Relaxed structures from a DFT study of these cases:
- HfCl4 adsorbed on a full inhibitor layer of butylphosphonic acid (bound by BuPO3H2 → PC4H10O3* + ½ H2; 5.4 per nm²) on bare Co(0001)
- the reaction [C4H10O3P]* + HfCl4 → Cl* + [C4H10O3P]HfCl3* at a full inhibitor layer of butylphosphonic acid (bound by BuPO3H2 → PC4H10O3* + ½ H2; 5.4 per nm²) on bare Co(0001)
- HfCl4 adsorbed on a full inhibitor layer of butylphosphonic acid (bound by BuPO3H2 → PC4H10O3* + ½ H2; 5.4 per nm²), less one molecule per cell, on bare Co(0001)
- the reaction HfCl4 → HfCl3* + Cl* at a full inhibitor layer of butylphosphonic acid (bound by BuPO3H2 → PC4H10O3* + ½ H2; 5.4 per nm²), less one molecule per cell, on bare Co(0001)
- the reaction [C4H10O3P]* + HfCl4 → Cl* + [C4H10O3P]HfCl3* at a full inhibitor layer of butylphosphonic acid (bound by BuPO3H2 → PC4H10O3* + ½ H2; 5.4 per nm²), less one molecule per cell, on bare Co(0001)

They can include metastable forms and reference structures, such as a clean host or a free molecule. Learned potentials proposed many of the starting structures, and made any amorphous part.

A slab (C28Cl4Co112H70HfO21P7, net moment 201.9 μB), relaxed in r2SCAN+rVV10 with the first 56 atoms held:
243
Lattice="13.0347 0 0 -6.5174 11.2884 0 0 0 32.5" pbc="T T F"
Co 3.724 0.537 6
Co 10.242 0.537 6
Co -0.466 1.344 6
Co 6.052 1.344 6
Co 1.862 2.15 6
Co 8.38 2.15 6
Co 4.19 2.957 6
Co 10.707 2.957 6
Co 0 3.763 6
Co 6.517 3.763 6
Co 2.328 4.569 6
Co 8.845 4.569 6
Co -1.862 5.375 6
Co 4.655 5.375 6
Co 0.465 6.182 6
Co 6.983 6.182 6
Co -3.724 6.988 6
Co 2.793 6.988 6
Co -1.397 7.794 6
Co 5.121 7.794 6
Co 0.931 8.601 6
Co 7.448 8.601 6
Co -3.259 9.407 6
Co 3.259 9.407 6
Co -0.931 10.213 6
Co 5.586 10.213 6
Co -5.121 11.02 6
Co 1.397 11.02 6
Co 5.121 0.269 8.001
Co 11.638 0.269 8.001
Co 0.931 1.075 8.001
Co 7.448 1.075 8.001
Co 3.259 1.881 8.001
Co 9.776 1.881 8.001
Co -0.931 2.688 8.001
Co 5.586 2.688 8.001
Co 1.397 3.494 8.001
Co 7.914 3.494 8.001
Co 3.724 4.3 8.001
Co 10.242 4.3 8.001
Co -0.465 5.107 8.001
Co 6.052 5.107 8.001
Co 1.862 5.913 8.001
Co 8.38 5.913 8.001
Co -2.328 6.719 8.001
Co 4.19 6.719 8.001
Co 0 7.526 8.001
Co 6.517 7.526 8.001
Co -4.19 8.332 8.001
Co 2.328 8.332 8.001
Co -1.862 9.138 8.001
Co 4.655 9.138 8.001
Co 0.466 9.945 8.001
Co 6.983 9.945 8.001
Co -3.724 10.751 8.001
Co 2.793 10.751 8.001
Co 10.255 0.544 10.027
Co -0.46 1.37 10.032
Co 6.068 1.358 10.039
Co 1.875 2.18 10.048
Co 2.808 6.99 10.032
Co -1.384 7.804 10.021
Co 5.129 7.819 10.042
Co 7.471 8.63 10.039
Co -3.235 9.438 10.033
Co 3.737 0.534 10.062
Co 8.383 2.183 10.053
Co 4.201 2.987 10.056
Co 10.732 2.979 10.061
Co 0.022 3.775 10.136
Co 6.54 3.784 10.083
Co 2.342 4.566 10.094
Co 8.85 4.577 10.11
Co -1.833 5.381 10.077
Co 4.676 5.361 10.082
Co 0.464 6.173 10.072
Co 7.004 6.178 10.052
Co -3.717 6.993 10.051
Co 0.943 8.627 10.056
Co 3.285 9.414 10.058
Co -0.897 10.235 10.057
Co 5.611 10.201 10.088
Co -5.103 11.011 10.08
Co 1.404 11.015 10.08
Co 11.666 0.258 11.915
Co 0.942 1.081 11.896
Co 3.276 1.899 11.923
Co 9.782 1.892 11.925
Co 5.583 2.691 11.947
Co 4.228 6.735 11.913
Co 6.576 7.538 11.892
Co -4.164 8.37 11.929
Co -1.86 9.152 11.924
Co 5.167 0.32 11.982
Co 7.513 1.087 11.98
Co 10.25 4.34 12.004
Co 6.089 5.17 12.05
Co 1.88 5.957 11.959
Co -2.3 6.775 11.954
Co 0.011 7.563 11.962
Co 2.323 8.336 11.957
Co 2.834 10.779 11.969
Co -0.974 2.654 12.061
Co 1.391 3.468 12.116
Co 7.874 3.488 12.071
Co 3.707 4.329 12.09
Co -0.474 5.097 12.092
Co 8.454 5.961 12.066
Co 4.623 9.11 12.084
Co 6.983 9.944 12.092
Co 0.437 9.955 12.073
Co -3.717 10.767 12.073
O 8.757 0.569 13.638
O 1.276 7.168 13.562
O 9.56 5.294 13.748
O 5.057 1.04 13.848
O 5.913 5.696 14.042
O -3.758 11.25 13.983
O -1.046 2.286 14.085
O 1.387 2.974 14.061
O 3.662 4.521 14.149
O -0.456 5.407 14.093
O 0.537 10.074 14.138
O 6.811 10.11 14.09
O 7.92 3.441 14.158
O 4.615 8.84 14.18
P 4.054 0.265 14.713
H 10.848 2.933 14.745
P 0.589 6.333 14.681
H 6.4 7.004 14.68
P 1.647 10.939 14.73
H 0.708 0.202 14.825
H 6.601 3.413 14.815
P 9.033 4.286 14.789
H 3.416 9.554 14.807
H -0.876 10.097 14.789
P 0.267 2.38 14.894
P 4.962 4.826 14.881
H 2.364 5.064 14.902
P 5.942 9.15 14.891
O 6.723 7.821 15.181
O -1.795 10.202 15.188
O 5.699 3.512 15.292
O 10.159 3.385 15.361
H -0.927 7.969 15.409
O 2.755 10.064 15.389
O 0.652 0.973 15.458
O 1.712 5.584 15.472
H 6.812 1.307 15.704
H 3.084 2.038 15.874
C -0.096 7.448 15.891
H 7.68 5.82 16.013
C 7.601 0.657 16.091
H 3.944 6.521 16.145
H 0.682 8.194 16.089
C 3.728 1.213 16.194
H -0.595 4.15 16.178
H 8.451 1.303 16.345
C 8.494 5.142 16.273
H 5.163 10.863 16.266
C -0.034 3.252 16.436
C 4.598 5.685 16.407
H 4.681 1.665 16.481
C 5.636 9.902 16.49
H 9.338 5.779 16.562
H 0.932 3.586 16.825
H 5.536 6.118 16.768
H 6.613 10.142 16.923
H 11.361 1.968 17.027
H -1.399 6.123 16.989
H 3.915 8.678 16.975
H 7.241 3.606 17.133
H 3.122 4.254 17.087
H -0.285 10.582 17.052
H -4.328 11.258 17.065
C -0.554 6.79 17.19
C 0.612 11.151 17.309
C 3.118 0.457 17.372
C 8.107 4.208 17.425
C -0.79 2.428 17.48
C 3.962 4.823 17.495
C 4.779 9.117 17.48
H 8.926 3.508 17.618
H 0.247 6.161 17.597
H 1.379 10.424 17.593
H -2.716 10.953 17.697
H -0.158 1.606 17.83
H 4.692 4.087 17.85
H -1.76 8.454 17.822
H 5.357 8.286 17.899
H 3.791 10.896 18.138
H 6.13 1.551 18.181
H 2.181 2.212 18.162
C -0.954 7.831 18.228
H -1.885 4.085 18.292
H 2.738 6.399 18.268
H -0.106 8.503 18.397
C 6.834 0.772 18.495
C 2.839 1.414 18.525
H 6.999 5.704 18.508
C 4.278 10.027 18.597
C -1.23 3.286 18.659
C 7.781 4.962 18.71
C 3.476 5.685 18.653
H 7.753 1.297 18.778
H 3.774 1.909 18.815
H 8.668 5.529 19.02
H 4.314 6.285 19.023
H 2.429 8.974 19.001
H -0.357 3.788 19.093
Cl -4.86 8.533 19.074
H 5.135 10.426 19.156
H 10.207 1.979 19.321
H -2.248 6.555 19.411
H -1.182 10.81 19.438
H 1.261 0.279 19.484
H 2.015 4.3 19.459
C -1.38 7.206 19.546
C 3.305 9.341 19.544
H 6.429 3.495 19.561
C 6.271 0.025 19.695
C 2.213 0.754 19.741
C 11.088 2.48 19.733
C 7.337 4.037 19.836
C 2.876 4.882 19.797
H -0.577 6.598 19.971
H 3.763 8.481 20.036
H 0.452 10.55 20.047
H 11.741 1.705 20.142
H 8.109 3.298 20.062
H -3.651 11.266 20.147
H 3.605 4.18 20.211
H -1.645 7.968 20.282
H 2.956 10.025 20.321
H 6.068 0.703 20.528
H 2.022 1.478 20.536
H 10.758 3.112 20.56
H 2.543 5.533 20.608
H 7.127 4.585 20.756
Hf 7.714 8.012 21.27
Cl 5.637 7.036 21.467
Cl -3.766 6.549 22.13
Cl -5.31 9.941 22.519

A slab (C28Co112H70O21P7, net moment 201.9 μB), relaxed in r2SCAN+rVV10 with the first 56 atoms held:
238
Lattice="13.0347 0 0 -6.5174 11.2884 0 0 0 27.5" pbc="T T F"
Co 3.724 0.537 6
Co 10.242 0.537 6
Co -0.466 1.344 6
Co 6.052 1.344 6
Co 1.862 2.15 6
Co 8.38 2.15 6
Co 4.19 2.957 6
Co 10.707 2.957 6
Co 0 3.763 6
Co 6.517 3.763 6
Co 2.328 4.569 6
Co 8.845 4.569 6
Co -1.862 5.375 6
Co 4.655 5.375 6
Co 0.465 6.182 6
Co 6.983 6.182 6
Co -3.724 6.988 6
Co 2.793 6.988 6
Co -1.397 7.794 6
Co 5.121 7.794 6
Co 0.931 8.601 6
Co 7.448 8.601 6
Co -3.259 9.407 6
Co 3.259 9.407 6
Co -0.931 10.213 6
Co 5.586 10.213 6
Co -5.121 11.02 6
Co 1.397 11.02 6
Co 5.121 0.269 8.001
Co 11.638 0.269 8.001
Co 0.931 1.075 8.001
Co 7.448 1.075 8.001
Co 3.259 1.881 8.001
Co 9.776 1.881 8.001
Co -0.931 2.688 8.001
Co 5.586 2.688 8.001
Co 1.397 3.494 8.001
Co 7.914 3.494 8.001
Co 3.724 4.3 8.001
Co 10.242 4.3 8.001
Co -0.465 5.107 8.001
Co 6.052 5.107 8.001
Co 1.862 5.913 8.001
Co 8.38 5.913 8.001
Co -2.328 6.719 8.001
Co 4.19 6.719 8.001
Co 0 7.526 8.001
Co 6.517 7.526 8.001
Co -4.19 8.332 8.001
Co 2.328 8.332 8.001
Co -1.862 9.138 8.001
Co 4.655 9.138 8.001
Co 0.466 9.945 8.001
Co 6.983 9.945 8.001
Co -3.724 10.751 8.001
Co 2.793 10.751 8.001
Co 10.253 0.541 10.025
Co -0.464 1.368 10.03
Co 6.068 1.355 10.039
Co 1.874 2.18 10.045
Co -3.715 6.993 10.049
Co 2.807 6.988 10.032
Co -1.383 7.806 10.026
Co 5.128 7.817 10.037
Co 7.471 8.627 10.038
Co -3.235 9.439 10.038
Co 3.736 0.534 10.066
Co 8.382 2.181 10.052
Co 4.2 2.988 10.051
Co 10.732 2.976 10.057
Co 0.021 3.773 10.135
Co 6.543 3.785 10.082
Co 2.342 4.567 10.1
Co 8.852 4.575 10.106
Co -1.831 5.382 10.073
Co 4.677 5.36 10.084
Co 0.466 6.173 10.077
Co 7.003 6.178 10.051
Co 0.941 8.626 10.056
Co 3.284 9.412 10.061
Co -0.899 10.236 10.065
Co 5.611 10.2 10.086
Co -5.103 11.01 10.074
Co 1.404 11.014 10.082
Co 11.665 0.253 11.914
Co 0.935 1.074 11.888
Co 3.273 1.902 11.921
Co 9.783 1.893 11.922
Co 5.589 2.698 11.934
Co 4.227 6.733 11.914
Co 6.573 7.532 11.886
Co -4.162 8.368 11.928
Co -1.861 9.153 11.932
Co 5.161 0.326 11.993
Co 7.509 1.089 11.981
Co 10.259 4.334 11.992
Co 1.883 5.96 11.967
Co -2.297 6.77 11.954
Co 0.011 7.561 11.969
Co 2.321 8.339 11.953
Co 2.833 10.783 11.973
Co -0.971 2.646 12.066
Co 1.392 3.467 12.108
Co 7.88 3.488 12.073
Co 3.708 4.326 12.092
Co -0.47 5.093 12.095
Co 6.09 5.168 12.058
Co 8.456 5.96 12.057
Co 4.619 9.108 12.088
Co 6.979 9.933 12.091
Co 0.439 9.955 12.073
Co -3.723 10.773 12.073
O 8.754 0.559 13.642
O 1.263 7.157 13.576
O 9.599 5.29 13.712
O 5.053 0.974 13.88
O 6.871 9.952 14.036
O -3.781 11.219 14.049
O -1.016 2.253 14.099
O 1.409 2.992 14.054
O -0.451 5.381 14.101
O 5.918 5.642 14.061
O 0.546 10.057 14.145
O 7.95 3.455 14.16
O 3.662 4.485 14.151
O 4.593 8.843 14.172
P 4.074 0.18 14.739
P 0.588 6.309 14.694
H 6.338 6.952 14.723
P 1.651 10.929 14.739
H 1.383 0.448 14.811
H 10.874 2.933 14.751
H 6.616 3.368 14.806
P 9.07 4.301 14.773
H 3.424 9.544 14.818
H -0.859 10.014 14.764
P 0.307 2.365 14.887
P 4.967 4.759 14.884
H 2.367 5.044 14.906
P 5.937 9.115 14.88
O -1.801 10.081 15.126
O 5.697 3.427 15.252
O 6.617 7.755 15.271
O 0.764 0.959 15.406
O 10.191 3.401 15.358
O 2.758 10.058 15.401
O 1.72 5.567 15.478
H -0.967 7.895 15.451
H 6.823 1.312 15.701
H 7.795 5.942 15.92
C -0.109 7.405 15.918
H 3.151 1.907 16.024
C 7.61 0.664 16.092
H 0.645 8.178 16.104
H -0.575 4.106 16.196
C 8.559 5.224 16.219
H 3.979 6.429 16.216
H 5.14 10.868 16.202
C 3.779 1.046 16.276
H 8.464 1.309 16.332
C -0.023 3.2 16.441
C 4.615 5.568 16.442
C 5.645 9.93 16.446
H 9.439 5.819 16.492
H 4.737 1.453 16.606
H 5.561 5.964 16.82
H 0.938 3.512 16.859
H 6.619 10.211 16.854
H 11.356 1.903 16.97
H -1.311 5.995 17.028
H 3.981 8.643 16.974
H -4.273 10.982 16.972
H 7.197 3.82 17.138
H 3.076 4.18 17.066
H -0.289 10.628 17.093
C -0.521 6.728 17.224
C 0.624 11.184 17.329
C 3.139 0.188 17.364
C 8.101 4.377 17.407
C -0.806 2.357 17.45
C 3.956 4.674 17.491
C 4.832 9.126 17.462
H 8.866 3.631 17.648
H 0.325 6.167 17.637
H 1.378 10.44 17.61
H -2.687 10.678 17.653
H -0.183 1.53 17.807
H 4.649 3.876 17.782
H -1.887 8.265 17.853
H 5.452 8.325 17.878
H 3.719 10.827 18.126
H 6.188 1.611 18.216
H -1.924 4.001 18.245
H 2.098 1.828 18.269
C -1.014 7.738 18.255
H 7.106 6.02 18.382
H 2.861 6.279 18.388
H -0.24 8.499 18.404
C 6.887 0.821 18.513
C 2.759 1.013 18.586
C -1.277 3.204 18.626
C 7.823 5.231 18.64
C 4.307 10.02 18.579
C 3.535 5.479 18.713
H 7.821 1.334 18.773
H 8.743 5.75 18.931
H 3.657 1.493 18.994
H -0.416 3.707 19.082
H 4.417 5.976 19.137
H 2.589 8.81 19.11
H 5.15 10.507 19.083
H 10.14 1.901 19.247
H -5.355 11.012 19.274
H 1.963 4.145 19.375
H 6.355 3.919 19.548
H -2.125 6.324 19.47
H -1.121 10.88 19.496
C -1.353 7.088 19.588
C 3.457 9.269 19.593
C 6.346 0.081 19.728
C 2.075 0.184 19.663
C 11.015 2.395 19.68
C 7.294 4.414 19.81
C 2.856 4.631 19.778
H -0.474 6.598 20.017
H -3.791 10.666 20.011
H 11.655 1.615 20.098
H 8.006 3.635 20.096
H 3.521 3.843 20.141
H 4.026 8.468 20.07
H 0.526 10.594 20.057
H -1.715 7.82 20.313
H 3.091 9.933 20.379
H 1.802 0.791 20.528
H 10.672 3.025 20.503
H 6.177 0.758 20.568
H 2.551 5.233 20.636
H 7.11 5.038 20.686

A slab (C28Cl4Co112H70HfO21P7, net moment 201.9 μB), relaxed in r2SCAN+rVV10 with the first 56 atoms held:
243
Lattice="13.0347 0 0 -6.5174 11.2884 0 0 0 32.5" pbc="T T F"
Co 3.724 0.537 6
Co 10.242 0.537 6
Co -0.466 1.344 6
Co 6.052 1.344 6
Co 1.862 2.15 6
Co 8.38 2.15 6
Co 4.19 2.957 6
Co 10.707 2.957 6
Co 0 3.763 6
Co 6.517 3.763 6
Co 2.328 4.569 6
Co 8.845 4.569 6
Co -1.862 5.375 6
Co 4.655 5.375 6
Co 0.465 6.182 6
Co 6.983 6.182 6
Co -3.724 6.988 6
Co 2.793 6.988 6
Co -1.397 7.794 6
Co 5.121 7.794 6
Co 0.931 8.601 6
Co 7.448 8.601 6
Co -3.259 9.407 6
Co 3.259 9.407 6
Co -0.931 10.213 6
Co 5.586 10.213 6
Co -5.121 11.02 6
Co 1.397 11.02 6
Co 5.121 0.269 8.001
Co 11.638 0.269 8.001
Co 0.931 1.075 8.001
Co 7.448 1.075 8.001
Co 3.259 1.881 8.001
Co 9.776 1.881 8.001
Co -0.931 2.688 8.001
Co 5.586 2.688 8.001
Co 1.397 3.494 8.001
Co 7.914 3.494 8.001
Co 3.724 4.3 8.001
Co 10.242 4.3 8.001
Co -0.465 5.107 8.001
Co 6.052 5.107 8.001
Co 1.862 5.913 8.001
Co 8.38 5.913 8.001
Co -2.328 6.719 8.001
Co 4.19 6.719 8.001
Co 0 7.526 8.001
Co 6.517 7.526 8.001
Co -4.19 8.332 8.001
Co 2.328 8.332 8.001
Co -1.862 9.138 8.001
Co 4.655 9.138 8.001
Co 0.466 9.945 8.001
Co 6.983 9.945 8.001
Co -3.724 10.751 8.001
Co 2.793 10.751 8.001
Co 3.712 0.572 9.998
Co 6.065 1.368 10.022
Co -1.843 5.363 9.997
Co 7.006 6.18 10.022
Co -3.722 7.017 10.047
Co -1.391 7.831 10.037
Co 5.135 7.81 10.049
Co -3.241 9.399 10.043
Co 3.287 9.392 10.033
Co -5.127 11.03 9.998
Co 1.411 11.021 10.036
Co 10.26 0.562 10.05
Co -0.485 1.363 10.087
Co 1.884 2.192 10.072
Co 8.398 2.169 10.096
Co 4.218 2.976 10.126
Co 10.733 2.955 10.091
Co 0.022 3.747 10.108
Co 6.55 3.751 10.077
Co 2.339 4.578 10.136
Co 8.847 4.565 10.083
Co 4.655 5.357 10.06
Co 0.484 6.198 10.053
Co 2.8 6.978 10.064
Co 0.965 8.636 10.068
Co 7.477 8.615 10.064
Co -0.913 10.213 10.082
Co 5.58 10.217 10.102
Co 5.077 0.3 11.853
Co 0.956 1.088 11.88
Co 7.415 1.055 11.937
Co 6.111 5.123 11.924
Co -2.284 6.684 11.874
Co 6.524 7.523 11.927
Co -0.031 7.565 11.941
Co 2.843 10.746 11.897
Co -3.731 10.762 11.867
Co 9.765 1.838 12.042
Co 3.268 1.877 12.035
Co 10.303 4.32 11.963
Co -0.448 5.129 11.964
Co 8.442 5.939 11.964
Co 4.245 6.707 11.957
Co 2.327 8.32 11.984
Co 4.614 9.1 12.046
Co 6.996 9.955 11.972
Co 11.706 0.247 12.115
Co -0.939 2.675 12.117
Co 5.656 2.701 12.059
Co 1.395 3.523 12.117
Co 8.015 3.506 12.143
Co 3.736 4.314 12.102
Co 1.848 5.99 12.059
Co -1.874 9.142 12.14
Co 0.437 9.973 12.13
Co -4.211 8.291 12.16
O 5.535 6.419 13.536
O 6.321 10.819 13.702
O 7.304 0.008 13.769
O 9.745 0.52 13.817
O 1.985 7.019 13.933
Cl -3.576 9.806 13.89
O 3.359 1.593 14.026
O 5.737 2.428 14.11
O 8.528 3.402 14.124
O 1.298 3.584 14.079
Cl -0.533 8.796 14.057
O -0.868 2.334 14.177
O 3.92 4.656 14.223
Cl 8.413 6.763 14.184
O 4.62 9.056 14.183
Hf -1.995 6.669 14.412
H 5.982 0.038 14.633
H 3.26 9.398 14.647
P 2.067 11.235 14.639
H 6.233 3.695 14.705
P 5.091 5.508 14.707
H 2.071 1.322 14.775
P 5.739 9.904 14.792
P 4.633 1.675 14.852
P 0.428 2.686 14.935
O -2.554 4.834 14.901
O -0.142 6.01 14.913
H 7.399 8.457 14.858
O 2.389 9.769 15.046
H 11.057 2.365 15.052
H 2.717 4.921 15.108
O 5.17 0.238 15.179
O 6.27 4.606 15.159
P 1.292 6.519 15.196
O 1.211 1.375 15.305
P 9.442 3.753 15.27
O 6.861 9.021 15.448
O 10.303 2.55 15.748
O 2.152 5.379 15.816
H 11.033 0.295 15.93
H 7.541 1.601 15.927
H 4.006 7.188 16.002
C 8.172 0.747 16.194
C 4.843 6.511 16.171
H 5.742 7.136 16.209
C 5.248 10.835 16.23
H 3.511 3.141 16.314
H -0.693 4.179 16.397
H 0.442 8.399 16.416
H 12.674 0.087 16.504
C 4.244 2.346 16.467
C 0.076 3.42 16.543
H 8.122 5.255 16.496
H 9.094 1.159 16.594
C 1.168 7.612 16.615
Cl -2.477 7.723 16.555
C 8.571 4.291 16.74
H 0.995 3.96 16.771
H 2.133 8.098 16.763
H 5.149 2.823 16.858
H 7.736 3.605 16.908
H 0.081 10.702 16.928
H 2.824 0.821 17.049
H 3.839 9.466 17.14
C 0.997 11.183 17.281
H 3.842 5.052 17.417
C 4.76 9.991 17.409
C 3.713 1.308 17.46
C 4.704 5.719 17.473
H 4.455 0.519 17.603
H 11.793 2.065 17.595
H 5.589 5.088 17.607
H 5.506 9.226 17.639
H 1.682 10.386 17.582
C -0.264 2.527 17.732
H -0.141 6.242 17.666
H 0.47 1.718 17.819
H -2.776 5.097 17.809
C 0.765 6.822 17.866
C 9.426 4.411 17.995
H 1.552 6.105 18.119
H 6.506 1.572 18.168
H 9.859 3.439 18.255
H 10.321 0.353 18.407
C 7.199 0.783 18.484
H 3.698 7.297 18.535
H 2.657 2.768 18.626
C 4.523 10.848 18.647
C 4.543 6.617 18.692
H 8.116 1.298 18.799
C 3.369 1.952 18.796
H 5.43 7.251 18.798
H -0.335 8.398 18.808
H 11.972 0.069 18.904
H -0.929 4.211 18.89
H 8.133 5.888 18.859
C -0.268 3.349 19.021
C 0.511 7.746 19.047
H 4.268 2.42 19.218
H 0.732 3.766 19.187
C 8.588 4.936 19.157
H 1.378 8.402 19.181
H 7.759 4.241 19.34
H 1.883 0.49 19.385
H -0.805 10.761 19.362
H 3.09 9.545 19.626
C 6.606 0.024 19.662
C 2.787 0.956 19.788
C 4.03 10.057 19.848
H 3.433 5.187 19.883
H 3.497 0.155 20.002
C 4.325 5.814 19.966
H 11.31 2.182 20.126
H 4.756 9.295 20.143
H 0.801 10.589 20.063
C -0.706 2.56 20.247
H 5.174 5.154 20.162
H -0.615 6.318 20.224
H -2.847 5.866 20.275
C 0.243 6.984 20.336
H -0.055 1.701 20.422
C 9.395 5.131 20.432
H 6.326 0.703 20.471
H 1.103 6.367 20.611
H 2.525 1.434 20.734
H 9.865 4.197 20.748
H 3.859 10.708 20.708
H 4.199 6.463 20.835
H -0.686 3.182 21.144
H 0.035 7.66 21.167
H 8.77 5.487 21.252

A slab (C28Cl4Co112H70HfO21P7, net moment 201.8 μB), relaxed in r2SCAN+rVV10 with the first 56 atoms held:
243
Lattice="13.0347 0 0 -6.5174 11.2884 0 0 0 32.5" pbc="T T F"
Co 3.724 0.537 6
Co 10.242 0.537 6
Co -0.466 1.344 6
Co 6.052 1.344 6
Co 1.862 2.15 6
Co 8.38 2.15 6
Co 4.19 2.957 6
Co 10.707 2.957 6
Co 0 3.763 6
Co 6.517 3.763 6
Co 2.328 4.569 6
Co 8.845 4.569 6
Co -1.862 5.375 6
Co 4.655 5.375 6
Co 0.465 6.182 6
Co 6.983 6.182 6
Co -3.724 6.988 6
Co 2.793 6.988 6
Co -1.397 7.794 6
Co 5.121 7.794 6
Co 0.931 8.601 6
Co 7.448 8.601 6
Co -3.259 9.407 6
Co 3.259 9.407 6
Co -0.931 10.213 6
Co 5.586 10.213 6
Co -5.121 11.02 6
Co 1.397 11.02 6
Co 5.121 0.269 8.001
Co 11.638 0.269 8.001
Co 0.931 1.075 8.001
Co 7.448 1.075 8.001
Co 3.259 1.881 8.001
Co 9.776 1.881 8.001
Co -0.931 2.688 8.001
Co 5.586 2.688 8.001
Co 1.397 3.494 8.001
Co 7.914 3.494 8.001
Co 3.724 4.3 8.001
Co 10.242 4.3 8.001
Co -0.465 5.107 8.001
Co 6.052 5.107 8.001
Co 1.862 5.913 8.001
Co 8.38 5.913 8.001
Co -2.328 6.719 8.001
Co 4.19 6.719 8.001
Co 0 7.526 8.001
Co 6.517 7.526 8.001
Co -4.19 8.332 8.001
Co 2.328 8.332 8.001
Co -1.862 9.138 8.001
Co 4.655 9.138 8.001
Co 0.466 9.945 8.001
Co 6.983 9.945 8.001
Co -3.724 10.751 8.001
Co 2.793 10.751 8.001
Co 3.701 0.567 10.008
Co 10.257 0.562 10.05
Co 6.059 1.376 10.025
Co -1.845 5.355 9.992
Co 7.004 6.181 10.029
Co -3.724 7.025 10.047
Co -1.374 7.815 10.009
Co 3.286 9.395 10.038
Co -5.126 11.031 10.01
Co 1.411 11.022 10.042
Co -0.482 1.364 10.083
Co 1.886 2.193 10.072
Co 8.397 2.173 10.096
Co 10.731 2.95 10.095
Co 4.216 2.977 10.129
Co 0.022 3.744 10.11
Co 6.55 3.754 10.085
Co 2.341 4.579 10.127
Co 8.847 4.568 10.076
Co 4.656 5.358 10.06
Co 0.486 6.192 10.053
Co 2.802 6.985 10.064
Co 5.143 7.814 10.054
Co 0.964 8.637 10.081
Co 7.48 8.612 10.083
Co -3.246 9.403 10.052
Co -0.903 10.223 10.055
Co 5.583 10.215 10.095
Co 5.069 0.294 11.848
Co 0.959 1.094 11.884
Co 7.403 1.061 11.934
Co 6.103 5.129 11.932
Co -2.277 6.688 11.853
Co 6.53 7.528 11.946
Co -0.023 7.554 11.95
Co -3.729 10.745 11.912
Co 2.836 10.748 11.906
Co 3.264 1.879 12.041
Co 10.302 4.317 11.96
Co -0.457 5.127 11.961
Co 8.448 5.941 11.961
Co 1.848 5.989 12.049
Co 4.243 6.714 11.95
Co 2.322 8.319 12.008
Co -1.851 9.116 11.973
Co 4.608 9.105 12.046
Co 7.001 9.959 11.985
Co 11.707 0.251 12.079
Co 9.756 1.833 12.051
Co -0.944 2.672 12.121
Co 5.646 2.706 12.069
Co 1.393 3.532 12.118
Co 8.01 3.51 12.142
Co 3.727 4.323 12.103
Co 0.426 9.974 12.138
Co -4.19 8.312 12.239
O 5.519 6.426 13.53
O 6.259 10.846 13.697
O 7.258 0.023 13.762
O 9.696 0.536 13.819
O 1.925 7.081 13.911
O 3.335 1.644 14.032
Cl -0.656 8.851 14.024
Cl -3.728 9.893 14.018
O 5.718 2.462 14.115
O 8.47 3.423 14.139
O 1.277 3.611 14.078
Cl 8.383 6.792 14.136
O -0.889 2.361 14.172
O 3.892 4.688 14.234
O 4.552 9.075 14.196
Hf -2.066 6.691 14.379
H 5.936 0.063 14.635
P 2.015 11.259 14.642
H 6.227 3.741 14.728
P 5.065 5.54 14.716
H 3.204 9.422 14.659
H 2.053 1.353 14.772
P 5.669 9.935 14.784
P 4.61 1.717 14.857
P 0.407 2.709 14.931
O -2.583 4.842 14.873
O -0.195 6.056 14.879
H 11.025 2.386 15.041
H 7.689 9.198 15.01
H 2.672 4.98 15.099
O 2.332 9.796 15.06
O 5.135 0.277 15.19
O 6.24 4.643 15.192
P 1.23 6.575 15.173
O 1.185 1.393 15.293
P 9.408 3.774 15.265
O 6.793 9.009 15.375
O 10.269 2.565 15.731
O 2.101 5.446 15.797
H 10.937 0.322 15.925
H 7.482 1.634 15.917
H 3.972 7.236 15.976
C 8.115 0.784 16.19
C 4.804 6.559 16.165
H 5.708 7.177 16.206
C 5.165 10.872 16.215
H 3.488 3.189 16.309
H -0.702 4.21 16.387
H 0.391 8.474 16.363
H 12.587 0.135 16.482
C 4.22 2.394 16.47
C 0.06 3.444 16.537
H 8.151 5.302 16.523
Cl -2.55 7.751 16.522
H 9.037 1.202 16.584
C 1.081 7.664 16.592
H 0.983 3.979 16.767
C 8.578 4.326 16.756
H 2.054 8.118 16.788
H 5.123 2.871 16.863
H 7.733 3.658 16.944
H 0.024 10.751 16.942
H 2.791 0.878 17.056
H 3.792 9.474 17.133
C 0.946 11.227 17.286
H 3.792 5.084 17.386
C 4.701 10.022 17.399
C 3.681 1.364 17.467
C 4.634 5.774 17.468
H -0.313 6.315 17.545
H 4.418 0.573 17.62
H 11.759 2.102 17.581
H 5.529 5.166 17.641
H 5.465 9.275 17.631
H 1.629 10.426 17.584
C -0.294 2.555 17.725
H 0.429 1.737 17.815
H -2.726 5.094 17.78
C 0.587 6.877 17.812
C 9.491 4.392 17.978
H 9.943 3.411 18.146
H 1.341 6.145 18.117
H 6.479 1.63 18.177
H 10.241 0.379 18.379
H 7.517 6.401 18.356
C 7.164 0.833 18.49
H 3.532 7.318 18.48
H 2.632 2.846 18.608
H -0.451 8.559 18.629
C 4.441 10.877 18.633
C 4.4 6.676 18.671
H 8.089 1.338 18.798
C 3.332 2.023 18.795
H 5.255 7.348 18.797
H 11.883 0.103 18.907
H -0.901 4.276 18.859
C -0.298 3.377 19.014
H -4 6.966 19.035
C 0.255 7.799 18.976
H 4.232 2.484 19.22
H 0.719 3.736 19.215
C 8.742 4.827 19.238
C 8.218 6.257 19.183
H 1.161 8.332 19.287
H 1.822 0.585 19.386
H 7.912 4.131 19.414
H -0.859 10.844 19.385
H 3 9.558 19.577
C 6.57 0.084 19.673
C 2.726 1.047 19.793
C 3.927 10.083 19.824
H 3.308 5.221 19.851
C 4.177 5.879 19.948
H -1.275 6.562 19.872
H 3.425 0.242 20.029
H 11.174 2.303 20.066
H 9.416 4.722 20.095
H 7.696 6.521 20.105
H 4.654 9.332 20.14
H 0.753 10.63 20.061
C -0.826 2.621 20.224
H 5.043 5.25 20.171
C -0.339 7.049 20.159
H -0.234 1.726 20.428
H 6.318 0.767 20.488
H 0.343 6.274 20.519
H 2.457 1.542 20.728
H 3.725 10.734 20.676
H 4.007 6.533 20.806
H -0.554 7.721 20.992
H -0.804 3.246 21.12
